Computed values

At the DFT-LDA level, SnPb2Ge (space group #115) shows a lowest zone-center optical phonon frequency (negative if imaginary) of 22.65 cm-1.
According to PET-OMat-S (machine-learned potential), YAg2 (space group #227) has a lowest zone-center optical phonon frequency (negative if imaginary) of 42.55 cm-1.
According to r2SCAN meta-GGA, Heusler Pd2LiGe has a lowest zone-center optical phonon frequency (negative if imaginary) of 124.4 cm-1.
At the PET-OMat-S (machine-learned potential) level, AlScN2 (space group #123) (+2% uniaxial strain along [100], other dimensions held) shows a lowest zone-center optical phonon frequency (negative if imaginary) of 89.94 cm-1.
At the SevenNet-l3i5 (machine-learned potential) level, Sc2YN3 (space group I4/mmm) shows a lowest zone-center optical phonon frequency (negative if imaginary) of 166.3 cm-1.
At the DFT-LDA level, In3GaAs3Bi (space group #38) shows a lowest zone-center optical phonon frequency (negative if imaginary) of 21.50 cm-1.
According to optB88-vdW, HfSSe (space group #156) has a lowest zone-center optical phonon frequency (negative if imaginary) of 105.9 cm-1.
According to GFN1-xTB (tight binding), In6NP5 (space group C222) has a lowest zone-center optical phonon frequency (negative if imaginary) of 52.33 cm-1.
According to SevenNet-l3i5+D3(BJ) (machine-learned potential), ZrTiPb2O6 (space group #123) has a lowest zone-center optical phonon frequency (negative if imaginary) of -231.2 cm-1.
According to DFT-LDA, CdHgSTe (space group #156) has a lowest zone-center optical phonon frequency (negative if imaginary) of 22.23 cm-1.
At the PET-MAD-S 1.6 (machine-learned potential) level, Hf2TiC2N (space group I4mm) shows a lowest zone-center optical phonon frequency (negative if imaginary) of 115.8 cm-1.
According to DFT (PBE), TiHfSr2O6 (space group #87) has a lowest zone-center optical phonon frequency (negative if imaginary) of -36.34 cm-1.
According to r2SCAN meta-GGA, InAg3 (space group #164) has a lowest zone-center optical phonon frequency (negative if imaginary) of 45.22 cm-1.
At the DFT (PBE) level, ZnPbS2 (space group #166) shows a lowest zone-center optical phonon frequency (negative if imaginary) of -52.71 cm-1.
According to PET-OMat-S (machine-learned potential), ZnCdO2 (space group #156) (+2.25% biaxial strain in the (0001) plane, other dimensions held) has a lowest zone-center optical phonon frequency (negative if imaginary) of 78.52 cm-1.
According to DFT (PBE), Cs2SiBrI5 (space group #107) has a lowest zone-center optical phonon frequency (negative if imaginary) of 18.29 cm-1.
According to AM05, MgSiP2 (space group #156) has a lowest zone-center optical phonon frequency (negative if imaginary) of 74.29 cm-1.
At the PET-OMAD-S+D3(BJ) (machine-learned potential) level, Sb4S3Se3 (space group P2/m) shows a lowest zone-center optical phonon frequency (negative if imaginary) of 46.06 cm-1.
At the SevenNet-l3i5 (machine-learned potential) level, Ba2Sb2O5 (space group #14) shows a lowest zone-center optical phonon frequency (negative if imaginary) of 44.30 cm-1.
According to DFT (PBEsol), Cu2AuIn (space group F-43m) (at 16 GPa) has a lowest zone-center optical phonon frequency (negative if imaginary) of 136.1 cm-1.
At the DFT-LDA level, Al4P3As (space group #38) shows a lowest zone-center optical phonon frequency (negative if imaginary) of 82.42 cm-1.
At the DFT (PBEsol) level, TiW (space group Cmmm) (+3% uniaxial strain along [010], other dimensions held) shows a lowest zone-center optical phonon frequency (negative if imaginary) of 147.7 cm-1.
According to DFT (PBEsol), hexagonal diamond Si (space group P63/mmc) (-1% biaxial strain in the (10-10) plane) has a lowest zone-center optical phonon frequency (negative if imaginary) of 86.77 cm-1.
At the DFT (PBEsol) level, Pb6SeS2Te3 (space group P31m) shows a lowest zone-center optical phonon frequency (negative if imaginary) of -39.43 cm-1.
At the GFN1-xTB (tight binding) level, WMoS2Se2 (space group P-6m2) (-2.4% biaxial strain in the (0001) plane) (remark: doubtful: it relaxed to a cell whose proportions differ from the given one's by over 8%) shows a lowest zone-center optical phonon frequency (negative if imaginary) of 23.22 cm-1.
According to PET-OMat-S (machine-learned potential), Ni5CoMn2 (space group #47) has a lowest zone-center optical phonon frequency (negative if imaginary) of 154.5 cm-1.
According to CHGNet 0.3.0 (machine-learned potential), fluorite-type CoSi2 (space group Fm-3m) (-1.2% biaxial strain in the (001) plane) has a lowest zone-center optical phonon frequency (negative if imaginary) of 59.10 cm-1.
According to PET-MAD-S 1.6 (machine-learned potential), AlIn3Sb3As (space group #160) has a lowest zone-center optical phonon frequency (negative if imaginary) of 40.23 cm-1.
At the r2SCAN meta-GGA level, LaIrGe3 (space group I4mm) shows a lowest zone-center optical phonon frequency (negative if imaginary) of 92.88 cm-1.
At the DFT (PBEsol) level, K2ClI (space group R-3m) shows a lowest zone-center optical phonon frequency (negative if imaginary) of 74.31 cm-1.
According to PET-OMAD-S+D3(BJ) (machine-learned potential), ZnGeN2 (space group #160) (+2% uniaxial strain along [0001]) has a lowest zone-center optical phonon frequency (negative if imaginary) of 111.7 cm-1.
At the r2SCAN meta-GGA level, Y2ScInN4 (space group Cm) shows a lowest zone-center optical phonon frequency (negative if imaginary) of 110.0 cm-1, an orientationally averaged electronic relative permittivity ε_r,∞ of 8.249 and a zero-frequency electronic refractive index (directional average) of 2.872.